Calculations on SrZn3 (space group #63) with DFT (r2SCAN) yield a zinc 3d occupation number per atom of 10 and a DOS-weighted average of E − EF over occupied Zn 3d states of -7.46 eV.
With DFT (r2SCAN), we obtain for Nb5Ru6Pd (space group #71) a niobium 4d occupation number per atom of 4.0, a DOS-weighted average of E − EF over occupied Nb 4d states of -3.41 eV, a ruthenium 4d occupation number per atom of 7.3, a DOS-weighted average of E − EF over occupied Ru 4d states of -3.11 eV, a palladium 4d occupation number per atom of 9.2 and a DOS-weighted average of E − EF over occupied Pd 4d states of -3.57 eV.
With DFT (r2SCAN), we obtain for HfTiPd (space group #107) a hafnium 5d occupation number per atom of 3.1, a DOS-weighted average of E − EF over occupied Hf 5d states of -1.91 eV, a titanium 3d occupation number per atom of 2.8, a DOS-weighted average of E − EF over occupied Ti 3d states of -1.49 eV, a palladium 4d occupation number per atom of 9.2 and a DOS-weighted average of E − EF over occupied Pd 4d states of -3.99 eV.
With r2SCAN+U, we obtain for CaMn2O(PO4)2 (space group Pnma) a manganese 3d occupation number per atom of 4.9, a barycentre of the filled part of the Mn 3d band referenced to the valence band edge Ev of -3.96 eV, a phosphorus 3p occupation number per atom of 1.0, a barycentre of the filled part of the P 3p band referenced to the valence band edge Ev of -6.30 eV, an oxygen 2p occupation number per atom of 5.1 and a barycentre of the filled part of the O 2p band referenced to the valence band edge Ev of -4.01 eV.
Calculations on NiPdAlF6 (space group C2/c) with r2SCAN+U yield a fluorine 2p occupation number per atom of 5.7 and a barycentre of the filled part of the F 2p band referenced to the valence band edge Ev of -6.36 eV.
Calculations on V2O2IBr (space group #25) with r2SCAN+U+rVV10 yield a bromine 4p occupation number per atom of 5.4 and a barycentre of the filled part of the Br 4p band referenced to the valence band edge Ev of -3.39 eV.
With r2SCAN+rVV10, we obtain for TlPbCuBr4 (space group #11) a copper 3d occupation number per atom of 9.8, a barycentre of the filled part of the Cu 3d band referenced to the valence band edge Ev of -0.73 eV, a bromine 4p occupation number per atom of 5.4 and a barycentre of the filled part of the Br 4p band referenced to the valence band edge Ev of -3.11 eV.
With DFT (r2SCAN), we obtain for AgPb2TeO6 (space group #146) a silver 4d occupation number per atom of 9.8, a DOS-weighted average of E − EF over occupied Ag 4d states of -1.87 eV, a lead 6s occupation number per atom of 1.8, a DOS-weighted average of E − EF over occupied Pb 6s states of -5.93 eV, a lead 6p occupation number per atom of 0.9 and a DOS-weighted average of E − EF over occupied Pb 6p states of -3.63 eV.
With r2SCAN+rVV10, we obtain for Tl2LaBiSe4 (space group P2/m) a bismuth 6s occupation number per atom of 2.0, a barycentre of the filled part of the Bi 6s band referenced to the valence band edge Ev of -10.59 eV, a bismuth 6p occupation number per atom of 2.2, a selenium 4p occupation number per atom of 4.6 and a barycentre of the filled part of the Se 4p band referenced to the valence band edge Ev of -2.27 eV.
Calculations on Y8Ge3PSe3 (space group #166) with r2SCAN+rVV10 yield an yttrium 4d occupation number per atom of 2.0, a DOS-weighted average of E − EF over occupied Y 4d states of -2.66 eV, a germanium 4s occupation number per atom of 1.3, a DOS-weighted average of E − EF over occupied Ge 4s states of -8.15 eV, a germanium 4p occupation number per atom of 3.3 and a DOS-weighted average of E − EF over occupied Ge 4p states of -1.69 eV.
With DFT (r2SCAN), we obtain for shandite-type Co3InSnS2 a cobalt 3d occupation number per atom of 7.9, a barycentre of the filled part of the Co 3d band referenced to the valence band edge Ev of -1.77 eV, an indium 5s occupation number per atom of 1.3, a barycentre of the filled part of the In 5s band referenced to the valence band edge Ev of -5.63 eV, an indium 5p occupation number per atom of 1.9 and a tin 5s occupation number per atom of 1.5.
With r2SCAN+rVV10, we obtain for KTl2BiCl6 (space group #146) a potassium 3p occupation number per atom of 6.0, a barycentre of the filled part of the K 3p band referenced to the valence band edge Ev of -11.56 eV, a thallium 6s occupation number per atom of 2.0, a barycentre of the filled part of the Tl 6s band referenced to the valence band edge Ev of -2.84 eV, a thallium 6p occupation number per atom of 0.7 and a bismuth 6s occupation number per atom of 2.0.
With r2SCAN+rVV10, we obtain for Zr6CI14 (space group #64) a zirconium 4d occupation number per atom of 2.9, a barycentre of the filled part of the Zr 4d band referenced to the valence band edge Ev of -2.40 eV, a carbon 2p occupation number per atom of 3.3, a barycentre of the filled part of the C 2p band referenced to the valence band edge Ev of -3.10 eV, an iodine 5p occupation number per atom of 5.2 and a barycentre of the filled part of the I 5p band referenced to the valence band edge Ev of -2.77 eV.
Calculations on Fe2GaCl8 (space group #8) with r2SCAN+U+rVV10 yield an iron 3d occupation number per atom of 6.0, a barycentre of the filled part of the Fe 3d band referenced to the valence band edge Ev of -5.00 eV, a gallium 4s occupation number per atom of 0.9, a barycentre of the filled part of the Ga 4s band referenced to the valence band edge Ev of -8.56 eV, a gallium 4p occupation number per atom of 1.5 and a chlorine 3p occupation number per atom of 5.4.
Calculations on C12H13NO3 (space group #4) with r2SCAN+rVV10 yield a carbon 2p occupation number per atom of 2.7, a barycentre of the filled part of the C 2p band referenced to the valence band edge Ev of -4.51 eV, a hydrogen 1s occupation number per atom of 0.7, a barycentre of the filled part of the H 1s band referenced to the valence band edge Ev of -4.86 eV, an oxygen 2p occupation number per atom of 4.5 and a barycentre of the filled part of the O 2p band referenced to the valence band edge Ev of -3.41 eV.
Calculations on K3Tl(SeO4)2 (space group P-3m1) with DFT (r2SCAN) yield a potassium 3p occupation number per atom of 6.0, a barycentre of the filled part of the K 3p band referenced to the valence band edge Ev of -11.76 eV, a thallium 6s occupation number per atom of 1.8, a barycentre of the filled part of the Tl 6s band referenced to the valence band edge Ev of -2.21 eV, a thallium 6p occupation number per atom of 0.5 and a barycentre of the filled part of the Tl 6p band referenced to the valence band edge Ev of -3.84 eV.
Calculations on Ra2PoO (space group #129) with r2SCAN+rVV10 yield a polonium 6p occupation number per atom of 5.4, a barycentre of the filled part of the Po 6p band referenced to the valence band edge Ev of -0.77 eV, an oxygen 2p occupation number per atom of 5.5 and a barycentre of the filled part of the O 2p band referenced to the valence band edge Ev of -1.26 eV.
With DFT (r2SCAN), we obtain for Li2BiPuS4 (space group #10) a sulfur 3p occupation number per atom of 4.8 and a barycentre of the filled part of the S 3p band referenced to the valence band edge Ev of -2.87 eV.
With DFT (r2SCAN), we obtain for Zn3GaRhO6 (space group #160) a zinc 3d occupation number per atom of 9.9, a barycentre of the filled part of the Zn 3d band referenced to the valence band edge Ev of -5.67 eV, a gallium 4s occupation number per atom of 0.5, a barycentre of the filled part of the Ga 4s band referenced to the valence band edge Ev of -8.10 eV, a gallium 4p occupation number per atom of 0.7 and a barycentre of the filled part of the Ga 4p band referenced to the valence band edge Ev of -6.02 eV.
Calculations on Ba3GeAs (space group #11) with r2SCAN+rVV10 yield an arsenic 4s occupation number per atom of 1.8, a DOS-weighted average of E − EF over occupied As 4s states of -9.82 eV, an arsenic 4p occupation number per atom of 4.9 and a DOS-weighted average of E − EF over occupied As 4p states of -1.92 eV.
Calculations on CaSc2Zn3 (space group #123) with DFT (r2SCAN) yield a scandium 3d occupation number per atom of 2.2, a DOS-weighted average of E − EF over occupied Sc 3d states of -1.50 eV, a zinc 3d occupation number per atom of 10 and a DOS-weighted average of E − EF over occupied Zn 3d states of -7.22 eV.
With r2SCAN+rVV10, we obtain for La8Ir3Te4Se (space group #166) a lanthanum 5d occupation number per atom of 2.0, a DOS-weighted average of E − EF over occupied La 5d states of -2.85 eV, a lanthanum 4f occupation number per atom of 0.2, a DOS-weighted average of E − EF over occupied La 4f states of -2.32 eV, an iridium 5d occupation number per atom of 8.1 and a DOS-weighted average of E − EF over occupied Ir 5d states of -2.58 eV.
Calculations on BiPdTeO6 (space group #163) with DFT (r2SCAN) yield a tellurium 5s occupation number per atom of 0.7, a barycentre of the filled part of the Te 5s band referenced to the valence band edge Ev of -10.86 eV, a tellurium 5p occupation number per atom of 1.3, a barycentre of the filled part of the Te 5p band referenced to the valence band edge Ev of -6.86 eV, an oxygen 2p occupation number per atom of 5.0 and a barycentre of the filled part of the O 2p band referenced to the valence band edge Ev of -4.18 eV.
With r2SCAN+rVV10, we obtain for NH4Te2·NH3 (space group #1) a tellurium 5p occupation number per atom of 4.3 and a DOS-weighted average of E − EF over occupied Te 5p states of -2.16 eV.